## Ag2ZnGa2S5 [No. 8], under biaxial strain of -1.5% in the (001) plane
hybrid DFT (HSE06) results
calculated Eg^dir: 1.745 eV